Computed values

PET-MAD-S 1.6 (machine-learned potential) predicts that rhombohedral Sr2PdPt in R3m has a G_VRH of 12.45 GPa, a Young's modulus (Voigt–Reuss–Hill average) of 32.91 GPa, an elastic modulus C11 of 77.39 GPa, an elastic modulus C12 of 49.37 GPa, an elastic modulus C13 of 11.23 GPa and an elastic modulus C33 of 30.21 GPa.
PET-OMat-S (machine-learned potential) predicts that tetragonal BaAu5Zn in I-4m2 has a G_VRH of 16.71 GPa, a Young's modulus (Voigt–Reuss–Hill average) of 47.07 GPa, an elastic modulus C11 of 101.5 GPa, an elastic modulus C12 of 90.33 GPa, an elastic modulus C13 of 59.85 GPa and an elastic modulus C33 of 147.4 GPa.
PBEsol predicts that CdHgSTe in Pm has a G_VRH of 13.70 GPa, a Young's modulus (Voigt–Reuss–Hill average) of 37.62 GPa, a highest Γ-point phonon frequency of the simulation cell of 258.5 cm⁻¹, a Hill-averaged Poisson ratio of 0.373, a polycrystalline longitudinal sound velocity of 3.185 km s⁻¹ and a vt (polycrystal) of 1.434 km s⁻¹.
PET-OMat-S (machine-learned potential) gives orthorhombic Au5Al3 in Cmmm (remark: doubtful: it relaxed to a cell whose proportions differ from the given one's by over 8%) a G_VRH of 8.01 GPa, a Young's modulus (Voigt–Reuss–Hill average) of 23.48 GPa, a Hill-averaged Poisson ratio of 0.467, a polycrystalline longitudinal sound velocity of 3.132 km s⁻¹, a vt (polycrystal) of 0.782 km s⁻¹ and a θD from elastic constants of 103.6 K.
PET-OMAD-S+D3(BJ) (machine-learned potential) gives rhombohedral Al2ScGaN4 in R3m a G_VRH of 167.3 GPa, a Young's modulus (Voigt–Reuss–Hill average) of 406.1 GPa, an elastic modulus C11 of 504.9 GPa, an elastic modulus C12 of 128.4 GPa, an elastic modulus C13 of 83.09 GPa and an elastic modulus C33 of 529.7 GPa.
PET-MAD-S 1.6 (machine-learned potential) gives trigonal Sr3S2Se in P-3m1 a G_VRH of 32.73 GPa, a Young's modulus (Voigt–Reuss–Hill average) of 80.62 GPa, an elastic modulus C11 of 91.74 GPa, an elastic modulus C12 of 25.84 GPa, an elastic modulus C13 of 32.98 GPa and an elastic modulus C33 of 83.35 GPa.
PET-OMat-S (machine-learned potential) predicts that rhombohedral K2AlTlI6 in R3 has a G_VRH of 4.32 GPa, a Young's modulus (Voigt–Reuss–Hill average) of 11.54 GPa, an elastic modulus C11 of 19.22 GPa, an elastic modulus C12 of 12.31 GPa, an elastic modulus C13 of 7.80 GPa and an elastic modulus C33 of 13.95 GPa.
PET-MAD-S 1.6 (machine-learned potential) gives trigonal Ga3AlP2Sb2 in P3m1 a G_VRH of 36.24 GPa, a Young's modulus (Voigt–Reuss–Hill average) of 91.07 GPa, an elastic modulus C11 of 111.9 GPa, an elastic modulus C12 of 41.41 GPa, an elastic modulus C13 of 28.25 GPa and an elastic modulus C33 of 142.5 GPa.
PBEsol gives orthorhombic Pb4SnTe5 in Immm a G_VRH of 27.93 GPa, a Young's modulus (Voigt–Reuss–Hill average) of 69.47 GPa, a Hill-averaged Poisson ratio of 0.244, a polycrystalline longitudinal sound velocity of 3.213 km s⁻¹ and a vt (polycrystal) of 1.870 km s⁻¹.
PET-OMat-S (machine-learned potential) gives orthorhombic InB4N5 in Imm2 a G_VRH of 207.3 GPa, a Young's modulus (Voigt–Reuss–Hill average) of 502.3 GPa, a Hill-averaged Poisson ratio of 0.211, a polycrystalline longitudinal sound velocity of 10.56 km s⁻¹, a vt (polycrystal) of 6.388 km s⁻¹ and a θD from elastic constants of 1076 K.
PET-MAD-S 1.6 (machine-learned potential) predicts that tetragonal NbTi2AlB in P4/mmm has a G_VRH of 83.77 GPa, a Young's modulus (Voigt–Reuss–Hill average) of 211.2 GPa, an elastic modulus C11 of 297.3 GPa, an elastic modulus C12 of 65.45 GPa, an elastic modulus C13 of 62.88 GPa and an elastic modulus C33 of 347.5 GPa.
PET-OMat-S (machine-learned potential) gives Ta6RuCo in Pm-3 a G_VRH of 74.82 GPa, a Young's modulus (Voigt–Reuss–Hill average) of 200.4 GPa, an elastic modulus C11 of 372.3 GPa, an elastic modulus C12 of 125.8 GPa, an elastic modulus C44 of 52.93 GPa and a Hill-averaged Poisson ratio of 0.339.
SevenNet-l3i5 (machine-learned potential) gives orthorhombic K2EuCdBiSb in I2_12_12_1 a G_VRH of 7.81 GPa, a Young's modulus (Voigt–Reuss–Hill average) of 20.35 GPa, a Hill-averaged Poisson ratio of 0.302, a polycrystalline longitudinal sound velocity of 2.358 km s⁻¹, a vt (polycrystal) of 1.256 km s⁻¹ and a θD from elastic constants of 124.7 K.
MACE-MPA-0 (machine-learned potential) predicts that rhombohedral Zr2FeZn3 in R-3m has a G_VRH of 49.59 GPa, a Young's modulus (Voigt–Reuss–Hill average) of 129.0 GPa, an elastic modulus C11 of 168.1 GPa, an elastic modulus C12 of 93.05 GPa, an elastic modulus C13 of 68.83 GPa and an elastic modulus C33 of 175.9 GPa.
SevenNet-0 (machine-learned potential) gives rhombohedral CaMg2P2O8 in R-3 a G_VRH of 38.44 GPa, a Young's modulus (Voigt–Reuss–Hill average) of 96.58 GPa, an elastic modulus C11 of 178.6 GPa, an elastic modulus C12 of 77.39 GPa, an elastic modulus C13 of 32.82 GPa and an elastic modulus C33 of 59.96 GPa.
r2SCAN gives orthorhombic NaSnH in Ama2 a G_VRH of 9.34 GPa, a Young's modulus (Voigt–Reuss–Hill average) of 24.33 GPa, a Hill-averaged Poisson ratio of 0.302, a polycrystalline longitudinal sound velocity of 3.009 km s⁻¹, a vt (polycrystal) of 1.604 km s⁻¹ and a θD from elastic constants of 191.1 K.